First-principles data

## low-density amorphous InGaZnO4 (5.24 g/cm³), O atom (bonded to 1 In and 2 Zn; 2.98 Å from the defect) at interstitial H (charge -1; as H on metal; nearest metals Zn at 1.6 Å, Zn at 2.6 Å, Ga at 2.7 Å, Zn at 3.1 Å and In at 3.1 Å)
HSE06 on r2SCAN geometries results
remark: such values missed their lab check; a learned potential made the glass; usually not the lowest form at this charge
quadrupole coupling C_Q of ¹⁷O: 5.02 MHz

## amorphous In-Ga-Zn-O (In:Ga:Zn = 1:3:2), O atom (bonded to 1 In and 2 Zn; 2.91 Å from the defect) at interstitial H (charge -1; as H on metal; nearest metals Zn at 1.7 Å, Zn at 2.1 Å, Ga at 2.5 Å, In at 3.2 Å and Zn at 3.4 Å)
LAK on r2SCAN geometries results
remark: such values missed their lab check; a learned potential made the glass; usually not the lowest form at this charge
quadrupole coupling C_Q of ¹⁷O: 5.00 MHz